formula & symmetry & functional & result \\
\hline
C$_2$H$_4$N$_6$O$_4$ & P$\bar{1}$ & r²SCAN+rVV10 & DOS effective mass m$_d$* of the conduction band 12 mₑ; N$_c$ at 300 K 1e+21 per cm³; energy difference between the first and second conduction bands 0.00 eV; hole effective mass 47 mₑ; m*$_{DOS}$,h 15 mₑ; effective DOS N$_v$ (T = 300 K) 1.4e+21 per cm³ \\
BeSe & P4$_2$/mnm & r2SCAN meta-GGA & DOS effective mass m$_d$* of the conduction band 0.72 mₑ; N$_c$ at 300 K 1.5e+19 per cm³; energy difference between the first and second conduction bands 2.05 eV; hole effective mass 0.63 mₑ; m*$_{DOS}$,h 1.6 mₑ; effective DOS N$_v$ (T = 300 K) 5.2e+19 per cm³ \\
GdErH$_2$I$_4$ & P$\bar{6}$m2 & r²SCAN+rVV10 & DOS effective mass m$_d$* of the conduction band 25 mₑ; N$_c$ at 300 K 3.2e+21 per cm³; separation between the lowest conduction band and the next one of the same spin 0.00 eV; hole effective mass 1.3 mₑ; m*$_{DOS}$,h 2.1 mₑ; effective DOS N$_v$ (T = 300 K) 7.9e+19 per cm³ \\
MgInTiS$_4$ & Imma & r2SCAN meta-GGA & DOS effective mass m$_d$* of the conduction band 1.1 mₑ; N$_c$ at 300 K 2.9e+19 per cm³; separation between the lowest conduction band and the next one of the same spin 0.01 eV; hole effective mass 3.7 mₑ; m*$_{DOS}$,h 6.0 mₑ; effective DOS N$_v$ (T = 300 K) 3.7e+20 per cm³ \\
C$_{15}$H$_{21}$NO$_3$ & P2$_1$ & r²SCAN+rVV10 & DOS effective mass m$_d$* of the conduction band 3.6 mₑ; N$_c$ at 300 K 1.7e+20 per cm³; energy difference between the first and second conduction bands 0.16 eV; m*$_{DOS}$,h 23 mₑ; effective DOS N$_v$ (T = 300 K) 2.7e+21 per cm³; E(VB) − E(VB−1) 0.00 eV \\
PbEr2Se4 & Pnma & r²SCAN+rVV10 & DOS effective mass m$_d$* of the conduction band 3.1 mₑ; N$_c$ at 300 K 1.4e+20 per cm³; energy difference between the first and second conduction bands 0.00 eV; hole effective mass 1.0 mₑ; m*$_{DOS}$,h 1.4 mₑ; effective DOS N$_v$ (T = 300 K) 4.1e+19 per cm³ \\
LiCmTi$_2$O$_6$ & Pmc2$_1$ & r2SCAN meta-GGA & DOS effective mass m$_d$* of the conduction band 6.2 mₑ; N$_c$ at 300 K 3.9e+20 per cm³; separation between the lowest conduction band and the next one of the same spin 0.02 eV; hole effective mass 7.6 mₑ; m*$_{DOS}$,h 10 mₑ; effective DOS N$_v$ (T = 300 K) 8.4e+20 per cm³ \\
Hg2TcO2F4 & C2/m & r²SCAN+rVV10 & DOS effective mass m$_d$* of the conduction band 1.9 mₑ; N$_c$ at 300 K 6.8e+19 per cm³; separation between the lowest conduction band and the next one of the same spin 0.00 eV; hole effective mass 3.0 mₑ; m*$_{DOS}$,h 4.4 mₑ; effective DOS N$_v$ (T = 300 K) 2.3e+20 per cm³ \\
C$_{17}$H$_{15}$N$_5$O$_2$ & P1 & r²SCAN+rVV10 & DOS effective mass m$_d$* of the conduction band 11 mₑ; N$_c$ at 300 K 9.5e+20 per cm³; energy difference between the first and second conduction bands 1.07 eV; m*$_{DOS}$,h 23 mₑ; effective DOS N$_v$ (T = 300 K) 2.8e+21 per cm³; E(VB) − E(VB−1) 0.24 eV \\
In3AlSb4 & I-42m & r²SCAN+rVV10 & DOS effective mass m$_d$* of the conduction band 0.041 mₑ; N$_c$ at 300 K 2.1e+17 per cm³; energy difference between the first and second conduction bands 0.80 eV; hole effective mass 0.34 mₑ; m*$_{DOS}$,h 0.91 mₑ; effective DOS N$_v$ (T = 300 K) 2.2e+19 per cm³ \\
RbVCl$_2$F & P4/mmm & r²SCAN+U & DOS effective mass m$_d$* of the conduction band 5.6 mₑ; N$_c$ at 300 K 3.4e+20 per cm³; separation between the lowest conduction band and the next one of the same spin 0.46 eV; hole effective mass 10 mₑ; m*$_{DOS}$,h 20 mₑ; effective DOS N$_v$ (T = 300 K) 2.2e+21 per cm³ \\
SrMgSi$_2$O$_6$ & C2/c & r2SCAN meta-GGA & DOS effective mass m$_d$* of the conduction band 0.48 mₑ; N$_c$ at 300 K 8.4e+18 per cm³; energy difference between the first and second conduction bands 2.21 eV; hole effective mass 5.3 mₑ; m*$_{DOS}$,h 12 mₑ; effective DOS N$_v$ (T = 300 K) 9.8e+20 per cm³ \\
CaFeAmO$_4$ & Cmc2$_1$ & r²SCAN+U & DOS effective mass m$_d$* of the conduction band 4.9 mₑ; N$_c$ at 300 K 2.7e+20 per cm³; separation between the lowest conduction band and the next one of the same spin 0.17 eV; absolute energy difference between the majority- and minority-spin conduction band edges 1.34 eV; hole effective mass 6.2 mₑ; m*$_{DOS}$,h 5.3 mₑ \\
C$_{11}$H$_{11}$NO$_3$S$_2$ & P$\bar{1}$ & r²SCAN+rVV10 & DOS effective mass m$_d$* of the conduction band 7.4 mₑ; N$_c$ at 300 K 5e+20 per cm³; energy difference between the first and second conduction bands 0.09 eV; hole effective mass 24 mₑ; m*$_{DOS}$,h 17 mₑ; effective DOS N$_v$ (T = 300 K) 1.7e+21 per cm³ \\
BaPdH2Cl8 & P-1 & r²SCAN+rVV10 & DOS effective mass m$_d$* of the conduction band 10 mₑ; N$_c$ at 300 K 8.3e+20 per cm³; energy difference between the first and second conduction bands 0.14 eV; hole effective mass 7.2 mₑ; m*$_{DOS}$,h 8.4 mₑ; effective DOS N$_v$ (T = 300 K) 6.1e+20 per cm³ \\
Rb3Y2ScSe6 & C2/m & r²SCAN+rVV10 & DOS effective mass m$_d$* of the conduction band 1.5 mₑ; N$_c$ at 300 K 4.6e+19 per cm³; energy difference between the first and second conduction bands 0.25 eV; hole effective mass 0.71 mₑ; m*$_{DOS}$,h 1.4 mₑ; effective DOS N$_v$ (T = 300 K) 4.1e+19 per cm³ \\